DFT results

## barium peroxide (BaO2) (No. 64)
r²SCAN results
formation energy: -2.0 eV per atom
expt.: BaO2 (tetragonal, I4/mmm): formation enthalpy -630 kJ/mol (298 K)

## Al4La3 (No. 71)
SG4 results
formation energy: -0.4 eV per atom

## Pd5YMgP2 (No. 123)
GGA-PBEsol results
formation energy: -0.9 eV per atom

## Ga5AgCa6 (No. 65)
GGA-PBEsol results
formation energy: -0.4 eV per atom

## MoW3O6 (R3)
GGA-PBEsol results
formation energy: -1.7 eV per atom

## PdTeI2 (P21/m), sheet, 1 layer
HSE06+D3(BJ) results
remark: doubtful: it includes the strain energy of another functional's geometry
formation energy: -0.4 eV per atom

## Cd4AlGa3Bi4Te4 (R3m)
r²SCAN results
formation energy: -0.3 eV per atom

## Ru5Ta2W (No. 42)
rev-vdW-DF2 results
remark: doubtful: it includes the strain energy of another functional's geometry
formation energy: -0.1 eV per atom

## Pb6PtNiSrBa (No. 38)
GGA-PBEsol results
formation energy: -0.4 eV per atom

## GaPtNb6 (No. 139)
HSE results
remark: doubtful: it includes the strain energy of another functional's geometry
formation energy: -0.3 eV per atom

## Ca2Pt2In (C2/c)
GGA-PBEsol results
formation energy: -0.9 eV per atom

## Al3Cu2PtZr3 (No. 189)
MACE-MPA-0 (machine-learned potential) results
formation energy: -0.6 eV per atom

## zirconium(IV) sulfide (ZrS2) (No. 227)
HSE results
formation energy: -1.7 eV per atom
expt.: ZrS2 (P-3m1): formation enthalpy -135.3 kcal/mol (298 K)

## SnFrAs (No. 186)
r²SCAN+rVV10+SOC results
remark: doubtful: it includes the strain energy of another functional's geometry
formation energy: -0.5 eV per atom

## AlCuIrHf (No. 216)
r²SCAN results
formation energy: -0.7 eV per atom

## Fe4Co8SiGe3 (No. 221)
OFR2 results
remark: doubtful: it includes the strain energy of another functional's geometry
formation energy: -0.2 eV per atom

## ScNa2SbSe4 (No. 10)
SG4 results
formation energy: -1.1 eV per atom

## Ni4PtCo2 (No. 44)
WC results
remark: doubtful: it includes the strain energy of another functional's geometry
formation energy: 0.0 eV per atom

## HfCl2Br2 (No. 13)
PET-MAD-S 1.6+D3(BJ) (machine-learned potential) results
formation energy: -2.0 eV per atom

## Cu2LaP2 (No. 139)
LDA results
remark: doubtful: it includes the strain energy of another functional's geometry
formation energy: -0.8 eV per atom

## PdCaP (No. 26)
HSE results
formation energy: -1.2 eV per atom

## AsSeCl (P21/m), sheet, 1 layer
MACE-MPA-0+D3(BJ) (machine-learned potential) results
formation energy: -0.4 eV per atom

## NbZrTe4 (No. 12), atomically thin sheet, 1 monolayer
r²SCAN+D3(BJ) results
formation energy: -0.6 eV per atom

## Sn2Te3 (R-3m), sheet, 1 layer
r²SCAN+rVV10+SOC results
formation energy: -0.2 eV per atom